DFT results

CaZrS3 (Pnma) was studied in DFT (PBEsol), where its lattice parameter a equals 8.162 Å, its unit-cell parameter b equals 3.698 Å, its cell parameter along the c axis equals 13.87 Å, its density equals 3.609 g/cm3, its average distance from each atom to its closest neighbor equals 2.571 Å and its average distance from Zr to its 6 nearest neighbors equals 2.549 Å. Bi substituting for Sn in Si2GeSn (P-6m2) (1 in 8) was studied in DFT (PBEsol), where its lattice parameter a equals 4.067 Å, its cell parameter along the c axis equals 13.45 Å, its ⟨d⟩ from the doped site to its 4 NNs equals 2.691 Å and its ΔV_atom/V_atom equals 0.827 %. Within PBE+D3(BJ), Cl_Se (next to 3 Mo) in hexagonal MoSe4Ta (P-6m2, #187) (1/16 substitution) is found to have a lattice parameter a of 3.359 Å, a cell parameter along the c axis of 12.32 Å, a ⟨d⟩ from the doped site to its 3 NNs of 2.481 Å and a ΔV_atom/V_atom of -1.344 %. F_O (next to 2 Fe) in tetragonal Ba2FeNbO6 (P4/mmm, #123) (8.33% F doping) was studied in DFT (PBEsol) (remark: not the ground state), where its lattice parameter a equals 4.024 Å, its cell parameter along the c axis equals 8.156 Å, its ⟨d⟩ from the doped site to its 2 NNs equals 2.165 Å and its ΔV_atom/V_atom equals 1.309 %.